First-principles data

## rock salt Al0.83Sc0.17N with compensating vacancies on 4.17% of the cation sites and compensating vacancies on 4.17% of the N sites, unstressed, disorder represented by a single Al38Sc8N46 quasirandom cell
LDA results
remark: the same calculation in HSE06 missed its lab check
calculated bandgap energy (counting any defect levels): 1.47 eV